TiRuRhZn, (110) film, about 9 Å thick, with Ag for the outermost Rh | HSE06 hybrid DFT | work function: 4.69 eV
ReTe₂ [Pa-3], (001)-oriented surface, film thickness 9.8 Å | DFT (PBEsol) | work function: 4.57 eV
NbPtSi [Pnma], (010)-oriented surface, film thickness 9.5 Å | BEEF-vdW | work function: 4.78 eV
Cu₆Zn₅Al [Cmmm], (010)-oriented surface, film thickness 6.3 Å | HSE06 hybrid DFT | work function: 4.62 eV
OsGa₂ [Fddd], (001)-oriented surface, film thickness 10.9 Å | r2SCAN meta-GGA | work function: 4.64 eV
SrRhSn [P4/nmm], (100)-oriented surface, film thickness 6.7 Å | DFT (PBEsol) | work function: 2.91 eV
Pd₅Zn₆ [C2/m], (110)-oriented surface, film thickness 10.5 Å | HISS | work function: 4.07 eV
Sc3NiCu2 [Cmmm], (010) surface, 6.7 Å film | mBEEF | work function: 3.53 eV
V₅Al₂ [C2/m], (001)-oriented surface, film thickness 19.9 Å | r²SCAN-L | work function: 3.56 eV
Mg₃La₄Sc, (110)-cut slab, thickness ≈ 11 Å, Y substituted for the outermost La | SOGGA | work function: 3.28 eV
Cr₂Pd₂C [R-3m], (10-11)-oriented surface, film thickness 4.8 Å | DFT (PBEsol) | work function: 4.56 eV
IrIn2 [I4/mcm], (100) surface, 12.8 Å film | DFT-LDA | work function: 4.15 eV
Mg₁₃Mn [C2/m], (110)-oriented surface, film thickness 14.2 Å | r2SCAN meta-GGA (remark: not the ground state) | work function: 3.77 eV
YMn2GeSi, (100) film, about 8 Å thick, with Re for the outermost Mn | AM05 | work function: 4.15 eV
TiF, Br substituting for F in a sheet, 1 in 18 | MVS | work function: 3.95 eV
Mo₅Ag [P2/m], (100)-oriented surface, film thickness 10.7 Å | DFT (PBEsol) | work function: 3.97 eV
Pt₃Pd [P6₃/mmc], (0001)-oriented surface, film thickness 4.6 Å | v2-sregTM | work function: 5.52 eV
Mn₄CoAl₅ [P4/mmm], (110)-oriented surface, film thickness 3.9 Å | DFT (PBEsol) | work function: 4.52 eV
ZrCoBC [P4/nmm], (100) surface, 6.7 Å film | HSE06 hybrid DFT | work function: 4.21 eV
TiTa₂NbC₄ [P4mm], (110)-oriented surface, film thickness 4.4 Å | HSE06 hybrid DFT (remark: doubtful) | work function: 3.28 eV
La₆RuSn₂ [P-62m], (10-10)-oriented surface, film thickness 7.3 Å | HSE06 hybrid DFT | work function: 2.69 eV
Ta2AuAl [P4/mmm], (110) surface, 8.1 Å film | r²SCAN+rVV10 | work function: 4.12 eV
NbRhAl2 [P4/mmm], (110) surface, 6.2 Å film | r2SCAN meta-GGA | work function: 4.43 eV
BSe, Si incorporated on the B sublattice (SiB) in a sheet, sublattice concentration 1/32 | HSE06 hybrid DFT (remark: doubtful) | work function: 2.59 eV
ZrAu₂Al₂, (100)-cut slab, thickness ≈ 8 Å, Ga substituted for the outermost Al | DFT (PBEsol) (remark: doubtful: the cells may differ in a second way, such as a distortion that only some of them made, so their differences needn't come from the stated change) | work function: 4.36 eV
VCrRuGa [F-43m], (110)-oriented surface, film thickness 4.2 Å | PBEsol+SOC (remark: doubtful) | work function: 4.71 eV
La₂AgSi₃ [P-6m2], (11-20)-oriented surface, film thickness 8.4 Å | MVS | work function: 3.64 eV
ordered Hf₀.₅Zr₀.₅VSe₄ [C2/m], 2D form, 2L | r2SCAN meta-GGA | work function: 5.82 eV
BeZnGe₂As₄ [I-42m], (100)-oriented surface, film thickness 13.8 Å | DFT (PBEsol) | work function: 4.53 eV
MgLaNi₂As₂ [P-3m1], (10-10)-oriented surface, film thickness 10.7 Å | HSE06 hybrid DFT | work function: 4.55 eV
Cu2Sn3 [P63/mmc], (0001) surface, 6.3 Å film | BEEF-vdW | work function: 4.20 eV
TiCoGe [P63mc], (10-10) surface, 10.3 Å film | r2SCAN meta-GGA | work function: 4.73 eV